Within PBEsol ΔSCF on r²SCAN+rVV10 geometries, a surface Mo atom (bonded to 10 Mo, and to 2 C of the adsorbate; level with the adsorbate-free surface's top heavy atom; one of 2 alike) beside intact adsorbed Mo(C6H6)2 on Mo(110) (clean surface) (adsorbed at a surface density of 0.89 × 10¹⁴ per cm²) (remark: its lab check passed, but had no case like this; partly dissociated, with a bond stretched by over 18%) is found to have an EB(Mo 3d5/2) (EF = 0, calibrated to one experimental line) of 227.65 eV and a Mo 3d5/2 binding energy shift relative to the substrate peak of -0.25 eV.